DFT results

NpSe$_{2}$ (Immm, orthorhombic)
functional: r2SCAN+rVV10
computed band gap: 0.0 eV

SrSiF$_{6}$ (R$\bar{3}$, rhombohedral)
functional: HSE06
computed band gap: 10.1 eV

RbAuTe (Pmma)
functional: HSE06
computed band gap: 1.5 eV

K$_{5}$NaP$_{2}$ (P$\bar{6}$m2, hexagonal)
functional: HSE06
computed band gap: 0.8 eV

NaAlSn$_{2}$S$_{6}$ (I$\bar{4}$2d, tetragonal)
functional: HSE06
computed band gap: 3.4 eV

Rb$_{3}$CuC$_{4}$ (R$\bar{3}$m, rhombohedral)
functional: DD-r2SCANH with spin-orbit coupling
computed band gap: 5.5 eV

BiGeTe$_{3}$ (P$\bar{3}$1m, trigonal)
functional: HSE06
computed band gap: 0.8 eV

Cs$_{3}$NaS (Pm$\bar{3}$m, cubic)
functional: PBE
computed band gap: 0.4 eV